Calculated properties

compound  symmetry  case  functional  result
Pt9Ag17In  R3m  NSP calculation  r2SCAN meta-GGA  formation energy -0.07 eV per atom
NdZnSbO  P4/nmm  -  the study of doping limits (r2SCAN, against HSE06's band edges)  n-type doping limit below the conduction-band bottom 0.32 eV; p-type doping limit above the valence-band top -0.98 eV
ScHfAlSi2  Imm2  -  r2SCAN meta-GGA  mean energy of a set of vacancies 1.85 eV
CaLaGe2  Amm2  -  r2SCAN meta-GGA  shear modulus 40 GPa; Young's modulus 97 GPa